Within r2SCAN+rVV10, the P-3m1 La2O3(01-11)/P2_1/c TaON(100) interface is found to have an ideal work of separation of 1.85 J m⁻², a smallest cross-interface atomic separation of 1.86 angstrom and an interface dipole of -2.09 eV.

Within r2SCAN+rVV10, the Fd-3m LaRh2(110)/R-3m RbHoS2(10-11) interface (remark: this method failed a lab check: work of separation) is found to have an ideal work of separation of 1.23 J m⁻².

the R-3m CuAlO2(01-12)/P-4m2 InGaAs2(112) [zincblende (110)] interface was studied in r2SCAN+rVV10, where its ideal work of separation equals 0.83 J m⁻², its smallest cross-interface atomic separation equals 2.15 angstrom and its interface dipole equals -0.39 eV.

the P-4m2 HgCdTe2(001) [zincblende (100)]/P6_3/mmc InGaO3(10-12) interface was studied in r2SCAN+rVV10, where its ideal work of separation equals 0.42 J m⁻², its smallest cross-interface atomic separation equals 2.55 angstrom and its interface dipole equals -1.03 eV.

Within r2SCAN+rVV10, I-43d Bi4Si3O12(110) on Cmcm BaPdS2(010) is found to have an ideal work of separation of 0.57 J m⁻², a smallest cross-interface atomic separation of 2.63 angstrom and an interface dipole of 0.70 eV.

Within r2SCAN+rVV10, P63/mmc Ti(10-11) on F-43m CdS(110) (remark: this method failed a lab check: work of separation) is found to have an ideal work of separation of 2.69 J m⁻².

the I4_1md NbP(101)/Fd-3m Mg2GeO4(110) interface was studied in r2SCAN+rVV10 (remark: this method failed a lab check: work of separation), where its ideal work of separation equals 2.11 J m⁻².

Within r2SCAN+rVV10, P4/nmm ThOS(001) on R-3m Ba3P2O8(0001) is found to have an ideal work of separation of 0.27 J m⁻², a smallest cross-interface atomic separation of 3.42 angstrom and an interface dipole of 0.43 eV.

the Pm-3m NbIr3(110)/F-43m BP(110) interface was studied in r2SCAN+rVV10 (remark: this method failed a lab check: work of separation), where its ideal work of separation equals 4.23 J m⁻².

the Ccce AuSn4(001)/I4_1/amd ZrSiO4(100) interface was studied in r2SCAN+rVV10 (remark: this method failed a lab check: work of separation), where its ideal work of separation equals 0.51 J m⁻².

the Au(111)–Y-terminated aluminium diboride-structured YB2(0001) interface was studied in r2SCAN+rVV10 (remark: this method failed its lab check), where its ideal work of separation equals 3.34 J m⁻², its work of adhesion W_ad (at most 2γ_metal) equals 2.45 J m⁻² and its Young contact angle θ_Y equals 0 deg.

the Pm-3m LaPd3(110)/I4/mmm Ca2ZnN2(001) interface was studied in r2SCAN+rVV10 (remark: this method failed a lab check: work of separation), where its ideal work of separation equals 1.65 J m⁻².